DFT results

TASK gives a Si dangling bond (backed by one Ge, one O and one Si) with Sb in place of the Si near the interface of HfO2/SiO2 on Si0.75Ge0.25(001) strained to Si (0.6 Å into the Si0.75Ge0.25 from interface 1, the upper (001) face of Si0.75Ge0.25 against SiO2) (remark: one site in one model; one charge is only metastable; the same calculation in HSE06 missed its lab check) a transition level above valence band of Si0.75Ge0.25 (0/-1) of 0.89 eV, a transition level above valence band of Si0.75Ge0.25 (0/-2) of 1.00 eV and a transition level above valence band of Si0.75Ge0.25 (-1/-2) of 1.11 eV.
r²SCAN gives a Si vacancy near the interface of SiO2 on Si0.75Ge0.25(110) strained to Si (4.5 Å into the Si0.75Ge0.25 from interface 2, at a site bonded to 1 Ge + 3 Si) (remark: one site in one model; one charge is only metastable; a broken-symmetry spin state; the same calculation in HSE06 missed its lab check) a transition level above valence band of Si0.75Ge0.25 (+1/0) of -0.36 eV.
TASK predicts that interstitial H near the interface of pseudomorphic Si on Si0.75Ge0.25(001) (8.2 Å into the Si0.75Ge0.25 from interface 1, bonded to 2 Si at charge +1, bonded to 1 Si at charge -1) (remark: one site in one model; a metastable level in HSE06; the same calculation in HSE06 missed its lab check) has a transition level above valence band of Si0.75Ge0.25 (+1/0) of 0.59 eV and a transition level above valence band of Si0.75Ge0.25 (0/-1) of 0.23 eV.